Simulation summary

Q: What does r²SCAN give for CrTi3C2N2 (P3m1)?
A: The incompressibility is 269 GPa.

Q: What does r²SCAN+D4 give for C6H6N2O4Se (Cc)?
A: The minimum optical phonon frequency ω_min at the Γ point (imaginary modes negative) is 26.57 cm^-1, the mean clamped-ion dielectric constant is 2.880 and the isotropically averaged refractive index n(λ → ∞) is 1.697.